Calculated properties

crystal & space group & case & functional & remark & result & expt. \\
\hline
ZrTi2VS8 & P2/m & - & DFT (PBE) & - & electronic density of states near the Fermi level (within about 0.4 eV) 0.332 states/eV per atom; spin polarization near the Fermi level 49.29 %; largest single-site spin moment (m_max) 0.911 μ_B & - \\
Nb3ZrSi2C6 & P3m1 & - & SCAN & - & electronic density of states near the Fermi level (within about 0.4 eV) 0.251 states/eV per atom & - \\
AlMo4C3 & P63/mmc & -3% uniaxial strain along [11-20] & DFT (PBEsol) & - & electronic density of states near the Fermi level (within about 0.4 eV) 0.663 states/eV per atom; energy relative to the unstrained structure 7.184 meV/atom; uniaxial normal stress (compression negative) -4.935 GPa & - \\
NiCoRu2Si8 & C2/m & +2% biaxial strain in the (001) plane, other dimensions held & DFT-LDA & - & electronic density of states near the Fermi level (within about 0.4 eV) 0.265 states/eV per atom & - \\
HfZrTi2Se8 & Pmm2 & +1% biaxial strain in the (001) plane & r2SCAN meta-GGA & doubtful: the average over energy may be far from the value at the Fermi level itself, and can even change the other way & electronic density of states near the Fermi level (within about 0.4 eV) 0.235 states/eV per atom & - \\
PtFeMn & Fmm2 & - & DFT (PBE) & - & electronic density of states near the Fermi level (within about 0.4 eV) 1.159 states/eV per atom; largest single-site spin moment (m_max) 2.586 μ_B & - \\
WVO5 & Pmn21 & on the lattice of SnWO5 & DFT (PBE) & doubtful & electronic density of states near the Fermi level (within about 0.4 eV) 0.191 states/eV per atom; spin polarization near the Fermi level 73.92 % & - \\
NbTa3S7Se & P3m1 & -3% biaxial strain in the (0001) plane & r²SCAN+SOC & doubtful & electronic density of states near the Fermi level (within about 0.4 eV) 0.596 states/eV per atom & - \\
TaHfN & Pm & Pm order with 50% unlike pairs & r2SCAN meta-GGA & - & electronic density of states near the Fermi level (within about 0.4 eV) 0.314 states/eV per atom & - \\
Co6TiSi2Ge4 & P-6m2 & - & DFT-LDA & - & electronic density of states near the Fermi level (within about 0.4 eV) 0.722 states/eV per atom & - \\
Mo3Ti2HfN6 & P3m1 & +1.6% biaxial strain in the (0001) plane & DFT (PBE) & - & electronic density of states near the Fermi level (within about 0.4 eV) 0.427 states/eV per atom & - \\
Ti5HfN6 & P2/m & - & DFT (PBEsol) & - & electronic density of states near the Fermi level (within about 0.4 eV) 0.392 states/eV per atom & - \\
Pt2S2SeTe & Cm & -3% uniaxial strain along [010], other dimensions held & DFT (PBE) & - & electronic density of states near the Fermi level (within about 0.4 eV) 0.256 states/eV per atom & - \\
NbTa3S8 & Imm2 & - & r²SCAN+rVV10 & doubtful & electronic density of states near the Fermi level (within about 0.4 eV) 0.598 states/eV per atom & - \\
Ta7ZrC8 & P2/m & at 7.5 GPa & r2SCAN meta-GGA & - & electronic density of states near the Fermi level (within about 0.4 eV) 0.294 states/eV per atom & - \\
Mo4WZrN6 & P3m1 & - & MS2 & - & electronic density of states near the Fermi level (within about 0.4 eV) 0.405 states/eV per atom & - \\
Al8IrCoRh2Ru4 & Cmmm & - & r2SCAN meta-GGA & - & electronic density of states near the Fermi level (within about 0.4 eV) 0.396 states/eV per atom & - \\
Al4HfZrC5 & R3m & -3% biaxial strain in the (0001) plane, other dimensions held & DFT (PBEsol) & - & electronic density of states near the Fermi level (within about 0.4 eV) 0.168 states/eV per atom; energy relative to the unstrained structure 37.02 meV/atom; average in-plane normal stress (+ tensile, − compressive) -17.82 GPa & - \\
CdGeS2 & I4/mcm & on the lattice of CdSnS2 & DFT (PBEsol) & - & electronic density of states near the Fermi level (within about 0.4 eV) 0.321 states/eV per atom & - \\
WHfO4 & P21/c & -0.5% uniaxial strain along [010] & DFT (PBE) & - & electronic density of states near the Fermi level (within about 0.4 eV) 0.598 states/eV per atom; energy relative to the unstrained structure 0.112 meV/atom; uniaxial normal stress (compression negative) -0.556 GPa & - \\
Al2Zn3Ge3N8 & Cmm2 & at 2.5 GPa & PBE+D3 & doubtful & electronic density of states near the Fermi level (within about 0.4 eV) 0.023 states/eV per atom & - \\
Bi4SeS & Pc & - & DFT (PBEsol) & - & electronic density of states near the Fermi level (within about 0.4 eV) 0.472 states/eV per atom & - \\
MoNbO4 & C2/m & -2.4% biaxial strain in the (010) plane & r2SCAN meta-GGA & - & electronic density of states near the Fermi level (within about 0.4 eV) 0.242 states/eV per atom; energy relative to the unstrained structure 20.72 meV/atom; average in-plane normal stress (+ tensile, − compressive) -12.63 GPa & - \\
W5GeSi9 & Imm2 & -3.6% uniaxial strain along [010], other dimensions held & DFT (PBE) & - & electronic density of states near the Fermi level (within about 0.4 eV) 0.153 states/eV per atom & - \\
WTiO4 & P-421m & +4.5% biaxial strain in the (001) plane & DFT (PBEsol) & doubtful: the average over energy may be far from the value at the Fermi level itself, and can even change the other way & electronic density of states near the Fermi level (within about 0.4 eV) 0.426 states/eV per atom & - \\
MoW2N3 & R3 & -1.6% biaxial strain in the (0001) plane & DFT (PBE) & - & electronic density of states near the Fermi level (within about 0.4 eV) 0.639 states/eV per atom & - \\
NbTaN2 & Pmm2 & Pmm2 order with 33% unlike pairs & DFT (PBE) & - & electronic density of states near the Fermi level (within about 0.4 eV) 0.087 states/eV per atom; energy per atom referenced to the Pmm2-ordered phase with 17% unlike pairs -1.139 meV/atom & - \\
WAsO4 & I41/a & - & DFT (PBEsol) & - & electronic density of states near the Fermi level (within about 0.4 eV) 0.412 states/eV per atom & - \\
AlGa2B3Sb6 & P3m1 & - & r²SCAN+rVV10 & - & electronic density of states near the Fermi level (within about 0.4 eV) 0.380 states/eV per atom & - \\
Fe & I4/mmm & +2.4% biaxial strain in the (001) plane, other dimensions held & DFT (PBE) & - & electronic density of states near the Fermi level (within about 0.4 eV) 1.421 states/eV per atom; frequency of the highest optical mode at Γ in the computed cell 251.4 cm-1; largest single-site spin moment (m_max) 1.700 μ_B; energy relative to the unstrained structure 19.70 meV/atom; average in-plane normal stress (+ tensile, − compressive) 11.57 GPa & unstrained Fe (fcc, Fm-3m): ordered moment 0.7 μB (for Fe, metastable fcc phase) \\
Bi7Pt4Sb & R3 & +5.4% shear strain between [1-100] and [11-20] & DFT (PBE) & - & electronic density of states near the Fermi level (within about 0.4 eV) 0.392 states/eV per atom; energy relative to the unstrained structure 6.573 meV/atom; shear stress σs 1.424 GPa & - \\
Ru12Mo3W & Pmm2 & -3% uniaxial strain along [001] & DFT-LDA & - & electronic density of states near the Fermi level (within about 0.4 eV) 0.930 states/eV per atom & - \\